Relaxed structures from a DFT study of interstitial C near the interface of SiO2 on 4H-SiC(11-20)

They can include metastable forms and reference structures, such as a clean host or a free molecule. Learned potentials proposed many of the starting structures, and made any amorphous part.

A periodic cell (C81H4O57Si106, charge -1, net moment 1 μB), relaxed in r2SCAN:
248
Lattice="10.6618 0 0 0 10.0772 0 0.455 0.5969 26.1351" pbc="T T T"
C 8.029 2.216 0.205
C 2.842 2.035 0.573
Si 2.848 0.118 0.657
Si 1.023 2.567 0.732
Si 6.301 2.756 0.71
Si 4.574 5.177 0.736
C 4.583 7.064 0.697
C 10.077 7.151 0.724
C 0.944 4.467 0.769
C 6.33 4.606 0.808
Si 9.931 5.288 0.784
Si 6.388 7.609 0.768
C 1.12 9.464 0.763
Si 1.197 7.619 0.884
C 6.637 9.398 1.119
C 7.837 10.012 1.806
Si 8.968 2.61 2.033
Si 0.106 0.08 2.228
C 0.091 1.966 2.209
Si 3.715 2.62 2.186
C 3.689 4.506 2.246
C 3.699 9.583 2.24
Si 5.506 0.116 2.317
C 5.494 2.012 2.253
C 9.032 4.524 2.257
Si 1.914 5.105 2.288
Si 7.26 5.149 2.329
C 7.3 7.002 2.3
Si 9.093 7.607 2.281
Si 3.731 7.682 2.279
C 9.07 9.418 2.347
C 1.992 6.978 2.38
Si 8.064 0.166 3.739
C 2.788 2.003 3.739
C 8.145 2.05 3.722
Si 2.796 0.11 3.773
Si 0.993 2.604 3.768
Si 6.361 2.63 3.794
C 1.021 4.483 3.815
C 6.348 4.513 3.835
Si 4.58 5.149 3.793
Si 9.912 5.111 3.814
C 4.612 7.045 3.804
C 9.944 6.994 3.831
Si 1.04 7.651 3.837
Si 6.384 7.684 3.821
C 1.022 9.544 3.783
C 6.307 9.552 3.905
C 0.125 2 5.324
C 5.453 2.008 5.339
Si 3.677 2.631 5.298
Si 9.014 2.639 5.292
C 3.684 4.521 5.33
Si 1.909 5.143 5.34
Si 3.697 7.675 5.331
Si 9.025 7.683 5.331
C 3.664 9.563 5.34
C 8.996 9.572 5.335
Si 0.108 10.183 5.317
C 9.018 4.517 5.353
Si 7.245 5.154 5.352
C 1.924 7.039 5.368
C 7.257 7.044 5.357
Si 5.442 10.188 5.379
C 2.787 2.015 6.85
C 8.118 2.015 6.85
Si 1.01 2.635 6.862
Si 6.342 2.638 6.867
C 1.018 4.524 6.882
C 6.35 4.527 6.887
Si 4.576 5.158 6.864
Si 9.906 5.163 6.87
C 4.583 7.053 6.869
C 9.911 7.057 6.88
Si 1.023 7.679 6.881
Si 6.359 7.682 6.875
C 1.005 9.567 6.874
C 6.341 9.567 6.909
Si 2.777 10.196 6.862
Si 8.12 10.195 6.862
C 5.45 2.022 8.418
C 10.78 2.022 8.417
Si 3.673 2.643 8.387
Si 9.004 2.645 8.39
C 3.684 4.532 8.407
C 9.017 4.534 8.409
Si 1.91 5.164 8.411
Si 7.242 5.166 8.411
C 1.915 7.06 8.419
C 7.248 7.059 8.414
Si 3.69 7.684 8.393
Si 9.021 7.688 8.405
C 3.673 9.572 8.408
C 9.005 9.575 8.416
Si 5.452 10.203 8.42
Si 10.778 10.203 8.406
C 2.778 2.022 9.923
C 8.111 2.029 9.941
Si 4.578 5.167 9.938
Si 9.91 5.172 9.933
C 4.586 7.061 9.923
C 9.918 7.066 9.944
Si 1.026 7.693 9.945
Si 6.361 7.692 9.937
Si 2.781 10.206 9.936
Si 8.115 10.21 9.94
Si 1.004 2.652 9.958
Si 6.336 2.651 9.953
C 1.023 4.539 9.958
C 6.354 4.54 9.955
C 1.004 9.585 9.955
C 6.338 9.581 9.96
Si 3.658 2.649 11.45
Si 3.698 7.683 11.445
C 5.434 2.037 11.505
C 10.764 2.05 11.53
Si 8.994 2.66 11.472
C 3.689 4.532 11.477
C 9.028 4.548 11.473
Si 1.923 5.178 11.489
Si 7.251 5.177 11.479
C 1.924 7.073 11.479
C 7.276 7.074 11.468
Si 9.046 7.705 11.475
C 3.67 9.573 11.479
C 9 9.591 11.481
Si 5.434 10.222 11.481
Si 10.774 10.227 11.492
C 2.726 2.01 12.936
C 4.645 7.011 12.92
C 8.073 2.023 13.007
C 6.372 4.548 13.038
Si 4.59 5.135 13.015
Si 9.944 5.207 12.981
C 9.949 7.089 13.023
Si 1.068 7.719 13.025
Si 6.379 7.716 12.972
C 0.991 9.595 13.033
C 6.299 9.607 13.014
Si 2.757 10.208 13.006
Si 8.077 10.203 13.007
Si 1.008 2.7 13.079
Si 6.32 2.666 13.055
C 1.073 4.597 13.066
Si 8.96 2.713 14.446
Si 3.855 7.661 14.414
Si 3.555 2.577 14.457
C 9.031 4.594 14.49
Si 7.281 5.283 14.511
C 7.257 7.144 14.522
C 2.072 7.186 14.546
Si 9.017 7.683 14.543
C 3.716 9.503 14.494
C 8.981 9.537 14.491
Si 10.689 10.196 14.533
C 5.343 2.026 14.588
C 10.703 2.015 14.608
C 3.715 4.481 14.599
Si 1.984 5.306 14.613
Si 5.439 10.21 14.595
H 8.491 9.911 15.397
H 2.853 2.072 15.653
O 0.953 5.034 15.844
O 4.759 7.254 15.755
O 3.053 9.466 15.819
O 5.449 2.686 15.904
O 6.433 4.99 15.876
Si 10.008 5.298 15.927
O 9.698 6.908 15.871
O 0.554 9.444 15.887
O 6.191 9.465 15.854
O 8.411 2.333 15.961
O 0.3 2.411 16.023
Si 4.977 4.284 15.996
Si 6.293 7.819 15.987
Si 1.782 8.389 15.967
Si 9.632 2.799 16.95
O 9.576 4.419 17.23
O 4.339 4.67 17.414
O 6.948 7.53 17.446
O 1.689 7.582 17.351
O 9.568 2.068 18.35
Si 1.779 7.871 18.934
Si 7.189 8.228 18.902
O 8.649 8.957 18.938
Si 4.586 4.356 18.972
O 5.887 9.177 19.133
O 4.096 2.857 19.244
O 3.365 8.107 19.181
O 6.166 4.456 19.295
O 0.694 9.043 19.251
O 3.69 10.496 19.634
Si 9.277 2.174 19.934
O 3.74 5.361 19.884
O 1.428 6.591 19.865
Si 4.437 9.109 19.852
Si 9.904 9.285 19.943
O 7.207 7.204 20.133
Si 3.315 1.844 20.2
O 1.732 2.135 20.169
O 7.738 2.558 20.23
O 9.705 0.722 20.462
Si 6.886 3.872 20.632
O 10.171 3.291 20.672
Si 2.483 5.784 20.804
Si 0.989 3.071 21.266
O 7.799 5.018 21.297
O 9.909 8.398 21.289
O 1.727 4.5 21.401
O 4.615 8.724 21.411
Si 7.214 6.496 21.585
O 5.703 3.584 21.685
O 3.711 1.94 21.759
O 3.061 6.679 22.025
O 5.698 6.45 22.147
O 6.119 1.188 22.449
Si 4.447 7.442 22.393
Si 5.043 2.388 22.534
O 0.995 2.361 22.727
O 8.113 7.244 22.687
Si 9.136 8.493 22.707
O 8.3 9.874 22.758
Si 7.467 1.05 23.328
O 8.35 2.423 23.374
O 4.464 7.936 23.921
O 10.185 8.329 23.927
O 4.64 2.852 24.014
O 10.206 4.042 23.997
Si 0.924 3.209 24.111
O 2.347 3.987 24.286
O 7.6 4.791 24.274
Si 8.716 3.567 24.511
O 6.941 0.908 24.826
Si 3.726 3.615 25.118
Si 4.027 8.345 25.416
Si 10.302 8.97 25.419
O 0.774 2.466 25.544
O 4.345 5.073 25.536
Si 7.75 5.858 25.514
O 7.477 7.476 25.517
O 0.993 9.915 25.541
O 3.995 9.986 25.526
O 9.162 10.08 25.485
O 9.346 5.631 25.706
O 2.535 7.728 25.706
H 5.866 2.961 25.76
H 1.933 5.466 26.039
Si 8.021 0.996 26.078

A periodic cell (C81H4O57Si106), relaxed in r2SCAN:
248
Lattice="10.6618 0 0 0 10.0772 0 0.455 0.5969 26.1351" pbc="T T T"
C 8.104 2.197 0.239
C 2.842 2.052 0.582
Si 2.865 0.137 0.679
Si 1.026 2.61 0.73
Si 6.333 2.692 0.696
Si 4.57 5.155 0.731
C 4.532 7.045 0.694
C 10.033 7.273 0.694
Si 6.297 7.604 0.691
C 0.929 4.518 0.758
C 6.333 4.572 0.793
Si 9.915 5.362 0.759
C 1.138 9.491 0.778
Si 1.179 7.652 0.894
C 6.56 9.35 1.212
C 7.939 9.608 1.279
Si 9.01 2.674 2.044
Si 0.079 0.133 2.205
C 0.107 2.016 2.218
C 5.495 1.986 2.25
Si 3.713 2.628 2.189
C 3.682 4.514 2.248
C 9.023 4.577 2.241
Si 9.021 7.694 2.247
Si 1.903 5.127 2.287
Si 7.236 5.165 2.314
C 7.248 7.029 2.257
Si 3.709 7.68 2.286
C 3.685 9.584 2.27
Si 5.46 0.085 2.413
C 1.966 6.997 2.385
C 8.918 9.621 2.365
C 2.786 2.024 3.745
C 8.131 2.049 3.702
Si 2.771 0.132 3.787
Si 0.996 2.638 3.781
Si 6.348 2.64 3.792
C 1.005 4.519 3.815
C 6.339 4.525 3.825
Si 4.569 5.162 3.797
Si 9.895 5.158 3.802
C 4.6 7.063 3.807
C 9.9 7.063 3.798
Si 1.016 7.682 3.835
Si 6.373 7.693 3.82
C 0.983 9.576 3.77
Si 8.095 0.16 3.899
C 6.344 9.581 3.946
Si 0.117 0.133 5.339
C 0.12 2.023 5.327
C 5.448 2.029 5.342
Si 3.67 2.651 5.31
Si 9.01 2.659 5.29
C 3.673 4.541 5.332
C 9.009 4.542 5.338
Si 1.897 5.167 5.345
Si 3.682 7.692 5.338
Si 9.01 7.692 5.348
C 3.656 9.581 5.342
Si 5.435 0.137 5.41
Si 7.231 5.167 5.354
C 1.902 7.066 5.363
C 7.243 7.059 5.355
C 9.009 9.584 5.387
C 8.114 2.035 6.848
C 2.781 2.032 6.855
Si 1.005 2.655 6.874
Si 6.335 2.658 6.879
C 1.011 4.542 6.883
C 6.341 4.545 6.888
Si 4.565 5.175 6.873
Si 9.898 5.175 6.876
C 4.57 7.07 6.871
C 9.903 7.07 6.88
Si 1.015 7.695 6.891
Si 6.345 7.695 6.886
C 1.004 9.584 6.881
C 6.334 9.583 6.927
Si 2.776 10.214 6.878
Si 8.112 10.217 6.905
C 5.445 2.037 8.423
C 10.775 2.038 8.422
Si 3.667 2.658 8.399
Si 9 2.662 8.401
C 3.677 4.547 8.411
C 9.009 4.549 8.409
Si 1.902 5.179 8.421
Si 7.234 5.18 8.419
C 1.906 7.075 8.421
C 7.239 7.073 8.416
Si 3.681 7.698 8.405
Si 9.012 7.7 8.417
C 3.668 9.587 8.417
C 9.002 9.589 8.432
Si 5.444 10.218 8.442
Si 10.775 10.221 8.422
C 2.773 2.035 9.93
C 8.106 2.042 9.944
Si 4.571 5.18 9.948
Si 9.904 5.184 9.943
C 4.579 7.074 9.927
C 9.911 7.079 9.948
Si 6.354 7.704 9.948
Si 0.999 2.666 9.971
Si 6.33 2.665 9.965
C 1.016 4.552 9.962
C 6.347 4.552 9.959
Si 1.019 7.706 9.955
C 0.999 9.598 9.963
C 6.333 9.593 9.971
Si 2.775 10.219 9.951
Si 8.109 10.223 9.96
C 5.43 2.047 11.511
C 10.759 2.06 11.536
Si 3.653 2.66 11.461
Si 8.989 2.672 11.482
C 3.683 4.542 11.483
C 9.022 4.559 11.477
Si 1.917 5.189 11.499
Si 7.245 5.188 11.489
C 1.917 7.083 11.482
C 7.269 7.084 11.472
Si 3.692 7.693 11.455
Si 9.039 7.715 11.486
C 3.664 9.584 11.487
C 8.995 9.601 11.492
Si 5.429 10.232 11.496
Si 10.769 10.238 11.506
C 2.721 2.019 12.943
C 4.64 7.019 12.923
C 8.069 2.032 13.013
C 6.367 4.556 13.044
Si 4.585 5.143 13.026
Si 9.939 5.216 12.991
C 9.943 7.098 13.029
Si 1.062 7.727 13.033
Si 6.373 7.724 12.981
C 0.986 9.604 13.041
C 6.294 9.615 13.024
Si 2.752 10.217 13.018
Si 8.072 10.212 13.021
Si 1.004 2.708 13.09
Si 6.316 2.674 13.066
C 1.068 4.605 13.072
Si 3.849 7.667 14.419
Si 3.552 2.583 14.468
Si 8.957 2.72 14.456
C 9.027 4.599 14.497
Si 7.277 5.289 14.519
C 7.252 7.149 14.526
C 2.067 7.191 14.545
C 3.712 9.51 14.502
C 8.976 9.544 14.502
Si 10.685 10.201 14.547
C 5.34 2.031 14.596
C 10.7 2.021 14.617
C 3.711 4.487 14.609
Si 1.98 5.313 14.621
Si 9.011 7.69 14.554
Si 5.435 10.214 14.609
H 8.485 9.917 15.409
H 2.847 2.075 15.661
O 0.948 5.039 15.849
O 4.75 7.253 15.757
O 3.047 9.469 15.825
O 5.445 2.689 15.911
O 6.428 4.995 15.882
Si 10.004 5.302 15.937
O 9.693 6.913 15.879
O 0.55 9.442 15.897
O 6.185 9.463 15.865
O 8.408 2.337 15.969
O 0.298 2.418 16.029
Si 4.973 4.286 16.007
Si 6.284 7.816 15.992
Si 1.78 8.388 15.97
Si 9.63 2.802 16.958
O 9.573 4.421 17.239
O 1.705 7.556 17.34
O 4.342 4.655 17.433
O 6.933 7.507 17.448
O 9.572 2.063 18.355
Si 1.801 7.833 18.923
Si 7.193 8.198 18.903
O 8.656 8.918 18.917
Si 4.59 4.313 18.984
O 5.901 9.158 19.149
O 4.1 2.813 19.25
O 3.388 8.058 19.174
O 0.717 9.01 19.23
O 6.169 4.395 19.316
O 3.677 10.451 19.64
Si 4.444 9.074 19.85
Si 9.286 2.129 19.938
O 3.754 5.309 19.917
O 1.445 6.555 19.856
Si 9.922 9.243 19.907
O 7.21 7.169 20.135
Si 3.316 1.803 20.204
O 1.735 2.107 20.18
O 7.744 2.49 20.257
O 9.729 0.674 20.445
Si 6.892 3.807 20.646
O 10.164 3.244 20.7
Si 2.486 5.75 20.81
O 9.922 8.331 21.238
Si 0.991 3.041 21.272
O 7.791 4.966 21.306
O 1.716 4.475 21.416
O 4.619 8.692 21.412
Si 7.215 6.45 21.579
O 5.733 3.495 21.719
O 3.715 1.888 21.768
O 3.062 6.646 22.034
O 5.708 6.427 22.174
Si 4.446 7.415 22.392
O 6.073 1.093 22.581
Si 5.033 2.326 22.564
O 1.008 2.332 22.74
O 8.147 7.168 22.681
Si 9.157 8.425 22.651
O 8.274 9.788 22.681
Si 7.477 0.941 23.347
O 8.295 2.367 23.417
O 4.436 7.927 23.923
O 10.239 8.252 23.859
O 4.622 2.82 24.036
O 10.198 4.015 23.981
Si 0.925 3.192 24.108
O 2.335 3.992 24.294
O 7.599 4.75 24.289
Si 8.72 3.545 24.489
O 7.121 0.706 24.906
O 9.572 10.394 24.948
Si 3.715 3.612 25.113
Si 10.432 9.049 25.259
Si 3.989 8.336 25.409
O 4.351 5.06 25.528
Si 7.742 5.853 25.496
O 7.424 7.469 25.475
O 1.162 9.908 25.51
O 0.777 2.48 25.562
O 3.991 9.979 25.555
H 5.941 2.872 25.72
O 9.347 5.691 25.674
O 2.502 7.72 25.721
Si 8.426 0.987 25.861
H 1.932 5.506 26.032

A periodic cell (C81H4O57Si106, charge +1, net moment 1 μB), relaxed in r2SCAN:
248
Lattice="10.6618 0 0 0 10.0772 0 0.455 0.5969 26.1351" pbc="T T T"
C 8.123 2.346 0.251
Si 2.855 0.138 0.641
C 2.839 2.051 0.564
Si 1.023 2.599 0.706
Si 6.326 2.783 0.688
Si 4.557 5.167 0.733
C 4.541 7.048 0.701
C 10.063 7.225 0.738
C 1.132 9.478 0.74
C 0.938 4.502 0.756
C 6.333 4.631 0.799
Si 9.932 5.336 0.774
Si 6.318 7.51 0.787
Si 1.203 7.636 0.9
C 6.58 9.285 1.211
C 7.852 9.754 1.412
Si 9.023 2.697 2.053
Si 0.094 0.123 2.174
C 0.105 2.002 2.198
C 5.499 2.02 2.22
Si 3.702 2.634 2.174
C 3.684 4.513 2.245
C 3.688 9.584 2.233
Si 5.426 0.146 2.348
C 9.038 4.574 2.257
Si 1.908 5.117 2.289
Si 7.253 5.148 2.334
C 7.282 7.002 2.308
Si 9.058 7.615 2.297
Si 3.716 7.675 2.289
C 8.947 9.495 2.284
C 1.983 6.989 2.39
C 2.792 2.015 3.728
C 8.138 2.026 3.676
C 0.988 9.563 3.743
Si 2.776 0.126 3.772
Si 1.002 2.625 3.772
Si 6.352 2.636 3.787
C 1.017 4.503 3.811
C 6.345 4.514 3.827
Si 9.914 5.137 3.823
Si 4.572 5.152 3.799
C 9.929 7.029 3.826
C 4.608 7.054 3.804
Si 1.033 7.668 3.841
Si 6.373 7.676 3.836
Si 8.08 0.144 3.869
C 6.328 9.576 3.867
Si 0.126 0.122 5.32
C 0.125 2.01 5.311
C 5.453 2.016 5.321
Si 3.673 2.642 5.303
Si 9.015 2.643 5.286
C 3.68 4.53 5.326
C 9.012 4.523 5.338
Si 1.905 5.154 5.348
Si 3.687 7.68 5.341
C 3.657 9.57 5.32
C 9.013 9.566 5.339
Si 5.431 0.126 5.38
Si 7.237 5.155 5.36
C 1.914 7.053 5.362
C 7.251 7.051 5.356
Si 9.021 7.67 5.353
C 2.785 2.021 6.841
C 8.117 2.021 6.831
Si 1.009 2.644 6.869
Si 6.338 2.646 6.871
C 1.015 4.531 6.877
C 6.345 4.533 6.882
Si 4.57 5.164 6.874
Si 9.903 5.161 6.879
C 4.576 7.059 6.865
C 9.908 7.058 6.878
Si 1.02 7.683 6.891
Si 6.349 7.683 6.888
C 1.005 9.573 6.861
C 6.337 9.572 6.89
Si 2.778 10.204 6.867
Si 8.112 10.206 6.883
C 5.448 2.026 8.407
C 10.778 2.027 8.409
Si 3.67 2.649 8.393
Si 9.004 2.651 8.395
C 3.68 4.536 8.403
C 9.011 4.538 8.403
Si 1.906 5.168 8.421
Si 7.237 5.169 8.42
C 1.909 7.065 8.415
C 7.242 7.063 8.41
Si 3.684 7.688 8.403
Si 9.015 7.688 8.416
C 3.67 9.576 8.399
C 9.004 9.578 8.405
Si 5.446 10.209 8.424
Si 10.778 10.211 8.411
C 2.776 2.025 9.918
C 8.109 2.031 9.931
Si 4.574 5.171 9.947
Si 9.907 5.174 9.941
C 4.581 7.064 9.921
C 9.913 7.069 9.941
Si 6.355 7.694 9.945
C 1 9.588 9.947
Si 2.778 10.21 9.942
Si 8.11 10.214 9.946
Si 1.002 2.656 9.966
Si 6.333 2.655 9.958
C 1.019 4.543 9.955
C 6.349 4.542 9.951
Si 1.021 7.696 9.953
C 6.334 9.584 9.95
C 5.432 2.039 11.498
C 10.761 2.052 11.525
Si 3.655 2.652 11.455
Si 8.992 2.663 11.475
C 3.685 4.534 11.476
C 9.023 4.55 11.469
Si 1.919 5.181 11.497
Si 7.247 5.179 11.486
C 1.918 7.075 11.476
C 7.27 7.075 11.465
Si 3.692 7.685 11.452
Si 9.04 7.707 11.482
C 3.665 9.575 11.474
C 8.996 9.593 11.475
Si 5.43 10.224 11.485
Si 10.77 10.23 11.496
C 2.723 2.012 12.933
C 4.64 7.012 12.918
C 8.07 2.024 13.001
C 6.367 4.548 13.037
Si 4.586 5.136 13.023
Si 9.94 5.208 12.987
C 9.944 7.09 13.021
Si 1.062 7.72 13.03
Si 6.373 7.716 12.977
C 0.986 9.597 13.03
C 6.294 9.608 13.011
Si 2.752 10.21 13.01
Si 8.072 10.204 13.009
Si 1.005 2.701 13.084
Si 6.317 2.667 13.058
C 1.069 4.598 13.066
Si 8.957 2.713 14.447
Si 3.849 7.66 14.417
Si 3.552 2.576 14.461
C 9.026 4.593 14.491
Si 7.278 5.282 14.515
C 7.252 7.143 14.521
C 2.066 7.186 14.545
Si 9.011 7.683 14.549
C 3.712 9.503 14.494
C 8.976 9.537 14.488
Si 10.684 10.196 14.536
C 5.34 2.025 14.587
C 10.699 2.014 14.608
C 3.71 4.48 14.603
Si 1.98 5.306 14.62
Si 5.435 10.208 14.6
H 8.483 9.914 15.393
H 2.845 2.065 15.651
O 0.948 5.031 15.846
O 4.752 7.248 15.754
O 3.048 9.465 15.817
O 5.446 2.682 15.902
O 6.428 4.989 15.878
Si 10.003 5.295 15.933
O 9.693 6.906 15.872
O 0.548 9.442 15.886
O 6.188 9.459 15.854
O 8.404 2.328 15.957
O 0.295 2.409 16.021
Si 4.974 4.279 16.002
Si 6.285 7.813 15.988
Si 1.777 8.389 15.968
Si 9.625 2.793 16.948
O 9.569 4.412 17.233
O 1.688 7.578 17.35
O 4.343 4.651 17.429
O 6.937 7.515 17.447
O 9.557 2.055 18.348
Si 1.777 7.849 18.933
Si 7.185 8.213 18.898
O 8.645 8.94 18.934
Si 4.588 4.332 18.983
O 5.885 9.162 19.142
O 3.366 8.066 19.194
O 4.133 2.824 19.267
O 6.164 4.449 19.331
O 0.697 9.024 19.265
O 3.666 10.462 19.638
Si 4.431 9.084 19.847
Si 9.273 2.151 19.928
O 3.73 5.318 19.908
O 1.418 6.568 19.862
Si 9.9 9.27 19.931
O 7.209 7.193 20.141
Si 3.325 1.817 20.201
O 1.747 2.136 20.173
O 7.738 2.527 20.259
O 9.7 0.703 20.469
Si 6.893 3.847 20.647
O 10.163 3.269 20.676
Si 2.47 5.768 20.805
Si 0.985 3.065 21.252
O 7.796 4.996 21.327
O 9.882 8.388 21.288
O 1.706 4.496 21.43
O 4.619 8.712 21.415
Si 7.204 6.478 21.581
O 5.741 3.521 21.729
O 3.725 1.89 21.77
O 3.049 6.665 22.03
O 5.691 6.428 22.161
Si 4.438 7.425 22.377
O 6.094 1.132 22.625
Si 5.035 2.351 22.559
O 0.987 2.354 22.726
O 8.094 7.226 22.708
Si 9.123 8.465 22.698
O 8.3 9.853 22.849
Si 7.467 1.012 23.432
O 8.352 2.398 23.493
O 4.454 7.918 23.921
O 10.19 8.287 23.918
O 4.628 2.833 24.04
O 10.228 4.093 23.977
Si 0.932 3.224 24.081
O 2.341 4.013 24.288
O 7.604 4.816 24.278
Si 8.753 3.643 24.492
O 7.071 0.873 25.009
Si 3.715 3.626 25.102
Si 4.005 8.335 25.396
Si 10.405 8.982 25.352
O 9.419 10.251 25.377
O 0.764 2.488 25.529
O 4.353 5.07 25.531
Si 7.75 5.896 25.498
O 7.454 7.516 25.523
O 1.128 9.88 25.484
O 4.002 9.978 25.535
H 5.958 2.965 25.698
O 9.35 5.711 25.688
O 2.524 7.712 25.727
Si 8.349 1.198 25.976
H 1.931 5.499 26.028

A periodic cell (C81H4O57Si106, charge +1, net moment 1 μB), relaxed in r2SCAN:
248
Lattice="10.6618 0 0 0 10.0772 0 0.455 0.5969 26.1351" pbc="T T T"
C 7.968 2.172 0.205
Si 2.836 0.124 0.648
C 2.831 2.034 0.567
Si 1.014 2.572 0.717
Si 6.262 2.778 0.723
Si 4.547 5.174 0.729
C 4.547 7.062 0.689
C 0.933 4.472 0.768
C 6.312 4.618 0.797
Si 9.919 5.275 0.796
C 10.066 7.152 0.779
Si 6.333 7.598 0.751
C 1.092 9.463 0.77
Si 1.199 7.615 0.912
C 6.642 9.453 1.059
C 8.102 9.486 1.297
Si 8.987 2.614 2.072
Si 0.127 0.091 2.244
C 0.095 1.969 2.209
Si 3.696 2.618 2.189
C 3.683 4.503 2.245
C 3.717 9.574 2.227
Si 5.501 0.12 2.343
C 5.485 2.012 2.256
C 9.012 4.516 2.258
Si 1.908 5.098 2.295
Si 7.237 5.148 2.331
C 7.274 7.012 2.288
Si 9.072 7.593 2.34
Si 3.727 7.669 2.29
C 1.992 6.974 2.391
C 9.025 9.476 2.382
C 2.789 1.996 3.738
C 8.127 1.995 3.696
Si 2.808 0.105 3.781
Si 1 2.602 3.783
Si 6.35 2.624 3.805
C 1.018 4.478 3.817
C 6.346 4.505 3.832
Si 4.573 5.139 3.804
Si 9.91 5.093 3.83
C 4.613 7.039 3.806
Si 6.38 7.663 3.836
C 1.025 9.537 3.782
Si 8.115 0.108 3.875
C 9.942 6.982 3.85
Si 1.045 7.64 3.857
C 6.352 9.554 3.877
C 0.129 1.988 5.324
C 5.458 2 5.336
Si 3.678 2.624 5.312
Si 9.017 2.616 5.299
C 3.685 4.512 5.331
C 9.013 4.495 5.348
Si 3.7 7.664 5.347
C 3.681 9.553 5.33
Si 0.14 10.176 5.344
Si 1.91 5.133 5.356
Si 7.242 5.138 5.365
C 1.927 7.031 5.373
C 7.26 7.033 5.358
Si 9.031 7.65 5.369
C 9.029 9.545 5.364
Si 5.456 10.185 5.384
C 2.792 2.004 6.85
C 8.123 1.999 6.845
Si 1.016 2.625 6.878
Si 6.345 2.629 6.882
C 1.022 4.512 6.884
C 6.352 4.516 6.889
Si 4.577 5.147 6.879
Si 9.91 5.141 6.887
C 4.587 7.042 6.871
C 9.918 7.037 6.891
Si 1.031 7.664 6.901
Si 6.36 7.668 6.893
C 1.021 9.553 6.879
C 6.351 9.555 6.901
Si 2.794 10.187 6.875
Si 8.128 10.184 6.897
C 5.456 2.011 8.418
C 10.786 2.011 8.419
Si 3.679 2.633 8.4
Si 9.011 2.635 8.403
C 3.688 4.521 8.409
C 9.019 4.521 8.411
Si 1.914 5.152 8.427
Si 7.245 5.154 8.425
C 1.921 7.048 8.424
C 7.252 7.048 8.417
Si 3.695 7.673 8.409
Si 9.026 7.673 8.426
C 3.683 9.561 8.408
C 9.016 9.561 8.421
Si 5.458 10.193 8.431
Si 10.79 10.194 8.424
C 2.784 2.012 9.925
C 8.117 2.018 9.939
Si 9.916 5.161 9.947
C 4.591 7.051 9.927
Si 2.788 10.197 9.948
Si 1.011 2.643 9.973
Si 6.341 2.642 9.965
C 1.028 4.529 9.962
C 6.358 4.53 9.958
Si 4.583 5.158 9.95
C 9.924 7.055 9.95
Si 1.032 7.683 9.96
Si 6.365 7.682 9.951
C 1.012 9.575 9.959
C 6.345 9.571 9.959
Si 8.121 10.2 9.956
C 5.44 2.029 11.506
C 10.77 2.041 11.533
Si 3.664 2.642 11.46
Si 9 2.653 11.48
C 3.694 4.524 11.48
C 9.033 4.54 11.475
Si 1.928 5.171 11.501
Si 7.256 5.169 11.491
C 1.929 7.064 11.484
C 7.281 7.065 11.472
Si 3.703 7.675 11.457
Si 9.051 7.697 11.489
C 3.676 9.565 11.481
C 9.007 9.582 11.485
Si 5.44 10.214 11.49
Si 10.78 10.219 11.505
C 2.73 2.003 12.939
C 4.651 7.004 12.924
C 8.077 2.016 13.004
C 6.377 4.541 13.042
Si 4.595 5.129 13.023
Si 9.95 5.201 12.99
C 9.955 7.083 13.028
Si 1.073 7.713 13.035
Si 6.384 7.71 12.982
C 0.997 9.589 13.038
C 6.304 9.601 13.017
Si 2.762 10.202 13.014
Si 8.082 10.197 13.016
Si 1.013 2.694 13.091
Si 6.325 2.66 13.063
C 1.078 4.59 13.071
Si 8.964 2.709 14.445
Si 3.861 7.655 14.421
Si 3.559 2.571 14.465
C 9.036 4.588 14.493
Si 7.288 5.279 14.519
C 7.263 7.139 14.528
C 2.077 7.18 14.549
C 3.723 9.498 14.496
C 8.986 9.532 14.496
Si 10.693 10.191 14.543
C 5.347 2.022 14.593
C 10.705 2.009 14.615
C 3.718 4.476 14.6
Si 1.989 5.301 14.622
Si 9.022 7.678 14.553
Si 5.444 10.207 14.602
H 8.494 9.908 15.401
H 2.851 2.066 15.656
O 4.764 7.249 15.76
O 3.057 9.464 15.818
O 5.448 2.684 15.908
O 0.958 5.026 15.85
O 6.438 4.987 15.882
Si 10.014 5.293 15.934
O 9.705 6.904 15.877
O 0.557 9.436 15.894
O 6.197 9.463 15.858
O 8.399 2.33 15.952
O 0.291 2.405 16.032
Si 4.98 4.283 15.994
Si 6.296 7.817 15.992
Si 1.789 8.386 15.967
Si 9.615 2.798 16.945
O 9.571 4.415 17.235
O 4.337 4.681 17.41
O 1.711 7.575 17.35
O 6.947 7.543 17.458
O 9.515 2.066 18.345
Si 1.807 7.87 18.927
Si 7.192 8.251 18.903
Si 4.589 4.343 18.956
O 8.665 8.955 18.96
O 4.127 2.828 19.21
O 3.394 8.1 19.186
O 0.727 9.049 19.247
O 5.9 9.215 19.15
O 6.171 4.453 19.288
O 3.659 10.488 19.709
Si 9.264 2.172 19.927
O 3.733 5.311 19.904
O 1.442 6.597 19.863
Si 4.448 9.116 19.862
Si 9.94 9.294 19.929
O 1.709 2.184 20.118
O 7.192 7.228 20.143
Si 3.288 1.87 20.169
O 7.726 2.54 20.288
O 9.74 0.732 20.455
Si 6.888 3.884 20.625
O 10.142 3.303 20.668
Si 2.478 5.775 20.801
Si 0.967 3.091 21.237
O 7.808 5.027 21.294
O 9.965 8.412 21.299
O 1.687 4.52 21.427
O 4.638 8.714 21.422
Si 7.209 6.499 21.573
O 3.631 2.061 21.742
O 5.704 3.647 21.701
O 3.067 6.663 22.029
O 5.712 6.445 22.182
O 6.024 1.225 22.34
Si 4.449 7.429 22.383
Si 4.981 2.458 22.488
Si 9.09 8.529 22.637
O 8.245 9.904 22.563
O 0.959 2.363 22.706
O 8.12 7.251 22.683
Si 7.402 1.056 23.122
O 8.276 2.41 23.368
O 4.446 7.924 23.923
O 4.639 2.85 24.015
O 10.169 4.021 24.005
O 9.99 8.535 23.992
Si 0.905 3.199 24.086
O 2.322 3.985 24.283
O 7.581 4.785 24.288
Si 8.682 3.559 24.478
O 6.93 0.703 24.623
Si 3.704 3.615 25.098
Si 3.993 8.342 25.395
O 0.752 2.471 25.538
O 4.329 5.066 25.533
Si 7.741 5.871 25.506
O 7.468 7.496 25.52
Si 10.292 8.933 25.503
O 3.971 9.985 25.52
O 0.92 9.943 25.559
O 9.338 5.657 25.706
O 2.493 7.743 25.704
H 5.856 2.903 25.767
Si 7.76 1.088 25.918
H 1.915 5.472 26.034
O 9.106 10.045 26.022
